DFT results

With r2SCAN+rVV10, we obtain for LiCuIn2Te4 (I-4) a Vzz(Li) of 0.00 ×10²¹ V/m², a Vzz(Cu) of 0.50 ×10²¹ V/m², an EFG asymmetry parameter η at the Cu site of 0.00, a size of the Cu NMR quadrupolar coupling CQ of 2.64 MHz, a frequency of the uppermost Cu NQR line of 1.32 MHz and a Vzz(Te) of -33.1 ×10²¹ V/m². Calculations on Ce3NiSi3 (Imm2) with r2SCAN yield a magnetization of 0.27 T and a P(EF) of 64 %.